First-principles data

Compound & Space group & Functional & Result \\
\hline
SrCa2PuO6 & R3 & r²SCAN & N$_{V}$ (300 K) 1.9e+21 per cm³; valence-band separation E$_{v1}$ − E$_{v2}$ within the VBM spin channel 0.75 eV; splitting between the highest spin-up and highest spin-down valence states 1.25 eV \\
C$_{11}$H$_{16}$Cl$_{3}$N$_{3}$OV & P2$_{1}$ & r2SCAN+rVV10 & N$_{V}$ (300 K) 9.4e+20 per cm³; valence-band separation E$_{v1}$ − E$_{v2}$ within the VBM spin channel 0.00 eV; splitting between the highest spin-up and highest spin-down valence states 1.09 eV \\
In$_{2}$CrPuO$_{8}$ & Cmmm & r²SCAN & N$_{V}$ (300 K) 6.3e+19 per cm³; valence-band separation E$_{v1}$ − E$_{v2}$ within the VBM spin channel 0.60 eV; splitting between the highest spin-up and highest spin-down valence states 1.18 eV \\
K$_{2}$NpSbSe$_{4}$ & P2/m & r2SCAN+rVV10 & N$_{V}$ (300 K) 8.8e+19 per cm³; valence-band separation E$_{v1}$ − E$_{v2}$ within the VBM spin channel 0.26 eV; splitting between the highest spin-up and highest spin-down valence states 1.25 eV \\
WF$_{5}$ (tungsten pentafluoride) & C2/c & r2SCAN+U+rVV10 & N$_{V}$ (300 K) 8.2e+20 per cm³; valence-band separation E$_{v1}$ − E$_{v2}$ within the VBM spin channel 0.01 eV \\
C$_{12}$H$_{12}$N$_{10}$NiO$_{4}$S$_{2}$ & P$\bar{1}$ & r2SCAN+rVV10 & N$_{V}$ (300 K) 6.8e+20 per cm³; valence-band separation E$_{v1}$ − E$_{v2}$ within the VBM spin channel 0.00 eV; splitting between the highest spin-up and highest spin-down valence states 0.10 eV \\
Sr$_{3}$IrO$_{6}$ & R$\bar{3}$ & r²SCAN & N$_{V}$ (300 K) 1.3e+20 per cm³; valence-band separation E$_{v1}$ − E$_{v2}$ within the VBM spin channel 0.00 eV; splitting between the highest spin-up and highest spin-down valence states 0.17 eV \\
UOAt & P4/nmm & r2SCAN+rVV10 & N$_{V}$ (300 K) 2e+20 per cm³; valence-band separation E$_{v1}$ − E$_{v2}$ within the VBM spin channel 0.00 eV; splitting between the highest spin-up and highest spin-down valence states 2.68 eV \\
Bi$_{2}$NiMnO$_{6}$ (bismuth nickel manganese oxide) & R3 & r2SCAN+U & N$_{V}$ (300 K) 2.7e+20 per cm³; valence-band separation E$_{v1}$ − E$_{v2}$ within the VBM spin channel 0.15 eV; splitting between the highest spin-up and highest spin-down valence states 0.09 eV \\
Gd(CO$_{3}$)F & P$\bar{6}$2m & r²SCAN & N$_{V}$ (300 K) 4.4e+20 per cm³; valence-band separation E$_{v1}$ − E$_{v2}$ within the VBM spin channel 0.00 eV; splitting between the highest spin-up and highest spin-down valence states 0.07 eV \\
Al$_{3}$Cm$_{3}$Si$_{3}$O$_{12}$N$_{2}$ & C2 & r²SCAN & N$_{V}$ (300 K) 7.9e+19 per cm³; valence-band separation E$_{v1}$ − E$_{v2}$ within the VBM spin channel 0.38 eV; splitting between the highest spin-up and highest spin-down valence states 0.17 eV \\
BiNpCl$_{6}$ & R$\bar{3}$ & r2SCAN+rVV10 & N$_{V}$ (300 K) 1.7e+20 per cm³; valence-band separation E$_{v1}$ − E$_{v2}$ within the VBM spin channel 0.08 eV; splitting between the highest spin-up and highest spin-down valence states 2.24 eV \\
RhCo2RbCl8 & R-3 & r2SCAN+U+rVV10 & N$_{V}$ (300 K) 9e+20 per cm³; valence-band separation E$_{v1}$ − E$_{v2}$ within the VBM spin channel 0.01 eV; splitting between the highest spin-up and highest spin-down valence states 0.00 eV \\
Zn$_{2}$CrF$_{6}$ & P2$_{1}$/c & r2SCAN+U & N$_{V}$ (300 K) 1.4e+21 per cm³; valence-band separation E$_{v1}$ − E$_{v2}$ within the VBM spin channel 0.00 eV \\
Sr$_{3}$Cu$_{3}$(PO$_{4}$)$_{4}$ & P2$_{1}$/c & r²SCAN & N$_{V}$ (300 K) 3.7e+20 per cm³; valence-band separation E$_{v1}$ − E$_{v2}$ within the VBM spin channel 0.00 eV; splitting between the highest spin-up and highest spin-down valence states 0.38 eV \\
CsFe$_{2}$PdBr$_{8}$ & P1 & r2SCAN+U+rVV10 & N$_{V}$ (300 K) 2.6e+20 per cm³; valence-band separation E$_{v1}$ − E$_{v2}$ within the VBM spin channel 0.17 eV; splitting between the highest spin-up and highest spin-down valence states 0.50 eV \\
TcO(SO$_{4}$) & C2/c & r²SCAN & N$_{V}$ (300 K) 1.3e+20 per cm³; valence-band separation E$_{v1}$ − E$_{v2}$ within the VBM spin channel 0.46 eV; splitting between the highest spin-up and highest spin-down valence states 0.18 eV \\
TlMnGaF$_{6}$ & P312 & r2SCAN+U & N$_{V}$ (300 K) 4e+20 per cm³; valence-band separation E$_{v1}$ − E$_{v2}$ within the VBM spin channel 0.00 eV; splitting between the highest spin-up and highest spin-down valence states 1.15 eV \\
La$_{2}$AmO$_{5}$ & C2/c & r²SCAN & N$_{V}$ (300 K) 8.1e+20 per cm³; valence-band separation E$_{v1}$ − E$_{v2}$ within the VBM spin channel 0.00 eV; splitting between the highest spin-up and highest spin-down valence states 1.44 eV \\
InTiVI$_{6}$ & C2 & r2SCAN+U+rVV10 & N$_{V}$ (300 K) 7.4e+18 per cm³; valence-band separation E$_{v1}$ − E$_{v2}$ within the VBM spin channel 0.30 eV; splitting between the highest spin-up and highest spin-down valence states 0.01 eV \\
RbEuCl$_{3}$ & R3c & r2SCAN+rVV10 & N$_{V}$ (300 K) 1.9e+21 per cm³; valence-band separation E$_{v1}$ − E$_{v2}$ within the VBM spin channel 0.00 eV \\
KPuO$_{2}$(AsO$_{4}$) & P$\bar{1}$ & r²SCAN & N$_{V}$ (300 K) 7.1e+20 per cm³; valence-band separation E$_{v1}$ − E$_{v2}$ within the VBM spin channel 0.02 eV; splitting between the highest spin-up and highest spin-down valence states 0.41 eV \\
NiMn5(PO4)6 & R3 & r2SCAN+U & N$_{V}$ (300 K) 5e+20 per cm³; valence-band separation E$_{v1}$ − E$_{v2}$ within the VBM spin channel 0.00 eV; splitting between the highest spin-up and highest spin-down valence states 0.36 eV \\
Cu3RhO6 & R3 & r²SCAN & N$_{V}$ (300 K) 2e+20 per cm³; valence-band separation E$_{v1}$ − E$_{v2}$ within the VBM spin channel 0.18 eV; splitting between the highest spin-up and highest spin-down valence states 0.05 eV \\